formula, theory, remark, result
dissociation of adsorbed CH₃C(C)CH₃ into adsorbed CH₃C(C)CH₂ and H on Ru(0001), rev-vdW-DF2, -, "d(C–H) at the transition state for the bond being cleaved 1.57 Å; modulus of the imaginary harmonic frequency of the transition structure on a rigid slab 972 cm^-1; q_ads(TS), net Bader charge -0.63 e; ZPE(TS) − ZPE(reactant state) -0.16 eV"
dissociation of adsorbed CHF₃ into adsorbed CF₃ and H on Rh(111), rev-vdW-DF2, -, "d(C–H) at the transition state for the bond being cleaved 1.40 Å; modulus of the imaginary harmonic frequency of the transition structure on a rigid slab 746 cm^-1; q_ads(TS), net Bader charge -0.14 e; ZPE(TS) − ZPE(reactant state) -0.17 eV"
surface reaction HCO(ads) → CO(ads) + H(ads) on ScSi(010) with mixed Sc/Si termination (c < a < b), rev-vdW-DF2, the program warned about an electronic state, "d(C–H) at the transition state for the bond being cleaved 1.66 Å; modulus of the imaginary harmonic frequency of the transition structure on a rigid slab 753 cm^-1; q_ads(TS), net Bader charge -1.23 e; ZPE(TS) − ZPE(reactant state) -0.15 eV"
conversion of adsorbed CHC and adsorbed oxygen into adsorbed C2 and adsorbed OH on Co(0001), rev-vdW-DF2, -, "d(C–H) at the transition state for the bond being cleaved 1.44 Å; H–O distance in the transition state, forming bond 1.24 Å; modulus of the imaginary harmonic frequency of the transition structure on a rigid slab 1565 cm^-1; q_ads(TS), net Bader charge -1.62 e; ZPE(TS) − ZPE(reactant state) -0.14 eV"
dissociation of adsorbed CHCHC(O)CHCHC into adsorbed CCHCHC(O)CHC and H on Mo(110), rev-vdW-DF2, -, "d(C–H) at the transition state for the bond being cleaved 1.57 Å; modulus of the imaginary harmonic frequency of the transition structure on a rigid slab 1095 cm^-1; q_ads(TS), net Bader charge -2.66 e; ZPE(TS) − ZPE(reactant state) -0.14 eV"
elementary step cyclo[C(CHCH₂)CHCHCHCH]_ads → cyclo[C(CHCH)CHCHCHCH]_ads + H_ads at the Al-terminated RuAl(100) surface, rev-vdW-DF2, -, "d(C–H) at the transition state for the bond being cleaved 1.59 Å; modulus of the imaginary harmonic frequency of the transition structure on a rigid slab 542 cm^-1; q_ads(TS), net Bader charge -2.14 e; ZPE(TS) − ZPE(reactant state) -0.17 eV"
conversion of adsorbed CH₃NC(CH₃)NCH₂ and adsorbed oxygen into adsorbed CH₃NC(CH₃)NCH and adsorbed OH on Ir(111), rev-vdW-DF2, -, "d(C–H) at the transition state for the bond being cleaved 1.38 Å; H–O distance in the transition state, forming bond 1.27 Å; modulus of the imaginary harmonic frequency of the transition structure on a rigid slab 1539 cm^-1; q_ads(TS), net Bader charge -0.85 e; ZPE(TS) − ZPE(reactant state) -0.16 eV"
reaction Ti(CH3)2Cp2* → Ti(cyclo[CCHCHCHCH])(CH3)2(Cp)* + H* on Al-terminated Al3Ti(110), rev-vdW-DF2, it probably has a faster way to split, "d(C–H) at the transition state for the bond being cleaved 1.35 Å; modulus of the imaginary harmonic frequency of the transition structure on a rigid slab 827 cm^-1; q_ads(TS), net Bader charge -1.16 e; ZPE(TS) − ZPE(reactant state) -0.21 eV"